Calculated properties

Crystal; Symmetry; System; Theory; Remark; Result
Ca–I pair (neutral atoms, isolated); -; energy: CM frame, scattering: classical, potential: repulsive part, state: lowest found; scalar-relativistic ωB97M-V; not checked against measurements; "σ_MT(E = 100 eV) 5.14 Å²; σ_MT(E = 300 eV) 2.99 Å²; σ_MT(E = 1000 eV) 1.47 Å²; σ_MT(E = 3000 eV) 0.729 Å²"
Al substituting for Cu at the coincidence interface of Al-terminated θ-CuAl2(001) with Ti(0001); -; 1.08 nm² per antisite atom, 3:15 coincidence of surface unit cells, 15° in-plane rotation, strain in Ti of 0.1% and -3.6%; PBEsol; "the same calculation in r2SCAN missed its lab check; an idealized interface, with no sites tried inside the Ti; the partner has distorted; the interface was relaxed in a higher electronic state; the conductor would break within itself first"; Rice–Wang change in the work of separation per antisite atom on the CuAl2 fracture surface (negative if embrittling) 0.62 eV
1 ML H(fcc)/Ru(0001); -; Zr atom (bonded to 4 N, and to 3 Ru of the surface) of intact adsorbed Zr(NMe2)4, 0.99 nm⁻² coverage; PBEsol ΔSCF on r2SCAN+rVV10 geometries; "its lab check passed, but had no case like this; partly dissociated, with a bond stretched by over 18%; its calibration, in a metal, may not carry over; a bond of the surface opens; less sure for a transition metal in a compound"; BE(Zr 3d5/2) relative to the Fermi edge with single-line experimental calibration 180.06 eV
clean Si(001)-2x1, one Sb in the nearest non-bonded like site of the top layer; -; reaction AsH3(g) → AsH2* + H* (dissociative adsorption) at the two atoms of one dimer (bare Si and bare Si), surface supercell of 2.36 nm²; transition-state theory on rev-vdW-DF2//r2SCAN+rVV10; r2SCAN+rVV10 missed its lab check on barriers; "log10(rate/s⁻¹) per free site from the gas at 1 Torr, 400 °C 4.0; log10(rate/s⁻¹) per free site from the gas at 1 Torr, 600 °C 3.7; log10(rate/s⁻¹) per free site from the gas at 1 Torr, 800 °C 3.5; log10(rate/s⁻¹) per free site from the gas at 1 Torr, 1000 °C 3.5; log10 of the surface reaction rate constant in s⁻¹, starting from the adsorbed state, at 400 °C 9.2; log10 of the surface reaction rate constant in s⁻¹, starting from the adsorbed state, at 600 °C 10.0"
tetragonal (P42/nmc) HfO2 with Ce on 12.5% of the cation sites, with the dopants filling adjacent cation planes in turn, normal to the polar phase's c axis; -; stress-free, Hf28Ce4O64 cell; r2SCAN; "the same calculation in r2SCAN+rVV10 missed its lab check; the tetragonal cell is distorted, and is tetragonal only on average"; relative energy with respect to the ferroelectric Pca2_1 phase 38.9 meV per formula unit
α-Al2O3 (surface orientation (0001), no adsorbates); -; ordered monolayer of the sulfonic acid C8H18O3S (R-SO3H → RSO3* + H*, R = octyl, H* on a surface anion), coverage 2.56 molecules nm⁻², 1 per surface cell; rev-vdW-DF2; -; "number of gauche dihedrals in the tail chains 0 per cell; ⟨N_bonds⟩ (molecule–surface) 2 per molecule; average length of the bonds between the molecule's oxygen and surface aluminum 1.88 Å"
zinc diiodide; I4_1/acd, tetragonal; -; RPBE//rev-vdW-DF2; not checked against measurements; "Gibbs formation energy at 200 °C under 1 bar I2, from solid Zn, harmonic phonons -0.373 eV/atom; Gibbs formation energy at 300 °C under 1 bar I2, from solid Zn, harmonic phonons -0.322 eV/atom; Gibbs formation energy at 400 °C under 1 bar I2, from solid Zn, harmonic phonons -0.272 eV/atom"
adsorbate-free (111) surface of CoSi2 with Si/Co/Si as its top three atomic layers; -; C atom (bonded to 3 H and O) of intact adsorbed SiMe3(OMe), 0.91 nm⁻² coverage; r2SCAN+rVV10; -; "min. C-H bond distance 1.08 Å; d_max(C–H) 1.09 Å; bond length d(C-O) 1.46 Å; Δz above the uppermost heavy atom of the adsorbate-free surface 2.5 Å"
LuNiSn4; Cmmm, orthorhombic; relaxed using the r2SCAN functional, a the shortest axis and b the longest; r2SCAN + Boltzmann transport with a constant relaxation time; "this method missed its lab check on Hall coefficients for a constant mean free path; a component's sign depends on the scattering that is assumed; so anisotropic that a polycrystal's value can lie far from the mean"; "ordinary Hall coefficient R_0 at 295 K in a weak field parallel to a (negative for electron-like carriers) 10.0 ×10⁻¹⁰ m³/C; ordinary R_H (B ∥ b, B → 0, 295 K) -0.256 ×10⁻¹⁰ m³/C; ordinary weak-field Hall coefficient at 295 K with the field along the c axis (negative for electron-like carriers) 8.66 ×10⁻¹⁰ m³/C; orientationally averaged weak-field ordinary Hall coefficient at 295 K 6.13 ×10⁻¹⁰ m³/C"
substitutional H on an O site in amorphous indium gallium oxide (In/Ga = 3/1); -; site neighbors: 3 × In and 1 × Ga, 10-site mean, Fermi level: CBM, references: ½O2, ½H2; HSE06; "a learned potential made the glass; not checked against measurements"; energy required to form the defect in charge state +1 3.07 eV
InGaZnO4 quenched into the amorphous state at 270 K ps⁻¹; -; "Ga atom (bonded to 4 O; 3.80 Å from the defect) at an O vacancy (charge 0; the missing O was bonded to 2 In, 1 Ga and 1 Zn; nearest metals Ga at 1.6 Å, In at 1.9 Å, Zn at 2.0 Å, In at 2.3 Å and In at 3.6 Å)"; r2SCAN; "such values missed their lab check; a learned potential made the glass"; "⁷¹Ga quadrupole coupling C_Q (eQV_zz/h) 12.2 MHz; asymmetry η_Q of the quadrupole coupling tensor 0.75"
RuAl; Pm-3m; Ni on Ru's site at the antiphase boundary on (110), with a shift of 1/2[1-11], after sliding sideways from the ideal structure; r2SCAN; -; "d_NN(Ni), site closest to fault plane 2.547 Å; nearest-neighbor distance of Ni far from the fault 2.582 Å; relaxation volume at a bulk-like site far from the fault plane -2.6 Å³"
CO adlayer on the Si-terminated IrSi(011) surface (axes b < a < c); -; A = 1.57 nm²; optB88-vdW//rev-vdW-DF2; "not checked against measurements; the surface itself rearranges; a forced packing, past saturation"; coverage-averaged adsorption energy at 14.0/nm², per adsorbate, negative when stable -0.65 eV
absorbed moisture (a single H2O, molecular or as two -OH groups) in amorphous indium-gallium-zinc oxide with a metal atom ratio of 3:2:1; -; at a site beside a void where it rests at charge 0 as two hydroxyls, with O bonded to Ga at 1.98 Å, In at 2.23 Å, In at 2.44 Å, and O bonded to Ga at 1.97 Å, In at 2.18 Å, Fermi level at the conduction band minimum, against water vapour; HISS; "a learned potential made the glass; not checked against measurements, and a related check on crystals missed; without dispersion; one site in one model"; energy required to form the defect in charge state 0 -1.22 eV
a-HfO2 surface, no adsorbates; -; "etch step *OH + *OH → *O + H2O(g) (H2O forming from OH and a neighbouring OH; once the site has reacted with 2 HCl), cell area 1.19 nm²"; transition-state theory on rev-vdW-DF2//r2SCAN+rVV10; "not checked against measurements; one patch of a glass that a learned potential made; the initial surface may have a lower form; the products lie above the transition state"; "lg(k/s⁻¹) for passage over the barrier at 25 °C -5.4; lg(k/s⁻¹) for passage over the barrier at 250 °C 2.5; lg(k/s⁻¹) for passage over the barrier at 600 °C 6.8"
InSb; F-43m; interstitial H at the intrinsic stacking fault on (111), charge +1; PBEsol on r2SCAN geometries; not checked against measurements; minimum segregation energy over sites in the planar fault, for the side of the polar fault on which the defect has the lower energy, negative if bound to the fault -0.039 eV
C in place of N at the 180° domain wall on (21-30) in wurtzite AlN; -; an IDB* with a kink every 2½ cells, whose step moves those kinks, charge -1, one defect per 82 Å² of wall; r2SCAN+rVV10; -; "d_min(C) at the lowest-energy domain-wall site 1.87 Å; Bader charge on C at the lowest-energy domain-wall site -3.10 e; shortest bond length of C in the energetically favoured domain 1.89 Å; Bader charge of C in its preferred domain -3.09 e"
Si0.5Ge0.5(100)-p(2×2) (clean, asymmetric-dimer model); -; "C atom (in C2H6Al; bonded to 3 H and Al, and to Si of the surface) of reacted AlMe3 (split into C2H6Al (on Ge and Si) and CH3 (on Si)), 0.82 nm⁻² coverage"; HSE06 ΔSCF on r2SCAN+rVV10 geometries; "its lab check passed, but had no case like this; one random arrangement of the alloy; other products may be lower"; carbon 1s ionisation energy referred to the adsorbate-free surface's vacuum level after calibration against a single measured line 289.96 eV
a-In–Ga–Zn–O with cation ratio In:Ga:Zn = 1:3:2; -; "O atom (bonded to 3 Ga; 3.78 Å from the defect) at interstitial H (charge +1; as a hydroxyl; nearest metals Zn at 2.5 Å, In at 2.7 Å, Zn at 2.8 Å, Ga at 3.0 Å and Zn at 3.0 Å)"; HSE06 on r2SCAN geometries; "such values missed their lab check; a learned potential made the glass"; ¹⁷O quadrupole coupling constant (C_Q) 5.27 MHz
gaseous GeH3(OSiMe3); -; name: (trimethylsiloxy)germane; r2SCAN-D4//ωB97X-D3(BJ); not checked against measurements; "ionisation energy (vertical) 9.33 eV; adiabatic ionisation energy 8.78 eV"
fluorinated monoclinic ZrO2(-111), with 18.0 F per nm²; -; ligand transfer F* + HI → I* + HF, which hands I to a top Zr atom (originally bonded to 5 F and 3 O), 1.33 nm² cell; ωB97M-V//r2SCAN+rVV10; "r2SCAN+rVV10 missed its lab check on barriers; a lower path may exist; the starting site has a lower form; the surface is metastable, as it has a lower form"; "reaction barrier with respect to the adsorbed reactant 0.92 eV; transition state energy with respect to the separated reactants 0.52 eV; barrier for the reverse step, starting from the adsorbed products 0.30 eV; highest overall barrier between any state and a later state, with the desorption step counted 1.00 eV"
gallium(III) nitride; -; O_i, charge -2, atom: Ga with 1 O at 1.89 Å and 4 N at 2.02 to 2.05 Å, 1.9 Å from the defect; PBEsol ΔSCF on r2SCAN geometries; such values missed their lab check, which had only other elements; ΔBE(Ga 2p) vs. defect-free bulk -1.33 eV
the reaction AlBr2I* → AlBr2* + I* on Al-terminated Al3Ta(110); -; -; RPBE//rev-vdW-DF2; this method puts whole depositions too far uphill; reaction energy with each species adsorbed separately 0.17 eV
aqueous cleavage of the Si-N bond of Si(NH2)2F-NHSiH3 (a cluster model of silicon nitride) by H2O2 (keeping its O-O bond); -; extra explicit waters: 3, etchant: 1 M, mechanism: associative; PBE0-D3(BJ)/SMD//B3LYP-D4; this method missed its lab check; ΔG(separated reactants → product complex) at 25 °C -29.6 kJ mol⁻¹
polar orthorhombic (Pca21) Hf0.5Zr0.5O2 with Al on 6.25% of the cation sites, Si on 3.12% of the cation sites and compensating vacancies on 1.56% of the O sites; -; stress-free, one quasi-random Zr15Hf14Al2SiO63 cell; HSE06; "not checked against measurements; the polar phase is strongly distorted"; "a lattice parameter 5.265 Å; lattice constant b 4.995 Å; lattice parameter c 5.049 Å"
aqueous oxidation of the Ge-Si bond of GeH-Si at a corner of a ten-atom cage cut from silicon and capped with H, as on a (111) face, with Si elsewhere (a cluster model of SiGe) by H2O2; -; multistep oxidation in 1 M etchant with 3 extra explicit solvent waters; PBE0-D3(BJ)/SMD//B3LYP-D4; "this method missed its lab check; ωB97M-V's barriers for Ge and SiGe are far above those from measured etch rates"; "Gibbs free energy of activation ΔG‡ at 25 °C for the greatest climb from the reactants or any previously reached minimum 108.7 kJ mol⁻¹; log10 of the Eyring rate constant per bond (s⁻¹) at 25 °C and 1 M etchant -6.3"
amorphous Si3N4 slab bearing 4.3 NH2 and 4.3 NH per square nanometer of surface; -; "etch step (*N)2SiF2 + HCl(g) → (*N)SiClF2 + *NH (HCl breaking the Si-N back bond; once the site has reacted with 1 HF), attack on the 1.73 Å bond of the Si with pre-reaction bonds to F (1.59, 1.61 Å) and N (1.73, 1.75 Å), in a cell of 1.16 nm²"; HSE06-D3(BJ)//r2SCAN+rVV10; "one patch of a glass that a learned potential made; one site of one small amorphous model; the surface is metastable, as it has a lower form"; "computed gap between the highest occupied and lowest unoccupied levels of the thin slab before reaction, including surface states 4.71 eV; vacuum-referenced highest occupied eigenvalue of the slab prior to the step -5.53 eV; E_LUMO (slab, before reaction, vs. vacuum) -0.82 eV; computed thin-slab bandgap (transition state, surface states included) 4.48 eV"
(100)-cut slab of B1-AlN (Fm-3m) with 5 cationic layers and vacuum on both sides; -; unpassivated; HSE06 on r2SCAN+rVV10 geometries; "not checked against measurements; the k-mesh can miss a band edge"; "E_vac − E_VBM averaged over both surfaces 5.39 eV; mean electron affinity of the two faces 1.03 eV; computed band gap E_g (counting any surface states) 4.36 eV"
bare C54-TiSi2(001); -; "HfCl4 adsorbed on a full inhibitor layer of butanal (bound by butanal → C4H7O* + H*; 3.8 per nm²), less one molecule per cell,, 1.57 nm² cell, gas at 10 Pa"; transition-state theory on r2SCAN+rVV10; "not checked against measurements; the inhibitors move aside, over an unknown barrier; the slab has a lower form; with estimated vibrations"; base-10 logarithm of the equilibrium fractional coverage of the intact adsorbate at 250 °C, without reactions 0.0
the gas-phase dissociative ionization e⁻ + IrF2(OH) → IrF(OH) + F⁺ + 2 e⁻; -; -; ωB97M-V//ωB97X-D3(BJ); not checked against measurements; thermochemical threshold E_th(0 K) 20.80 eV
the reaction CH3CCH2* → CH2CCH2* + H* on Al-terminated θ-CuAl2(001); -; -; harmonic transition-state theory on RPBE//rev-vdW-DF2; -; "log10 k_fwd (s⁻¹) at 200 °C -2.5; log10 k_fwd (s⁻¹) at 300 °C 0.2; log10 k_fwd (s⁻¹) at 400 °C 2.1; log10 of the reverse rate constant in s⁻¹ at 300 °C, per site at unit coverages 3.9"
Sc-doped wurtzite AlN with Sc on 41.7% of cation sites, confined to alternate (0001) planes; -; relaxed lattice, Al28Sc20N48 simulation cell; HSE06; -; v_L along c at constant D 8.68 km s⁻¹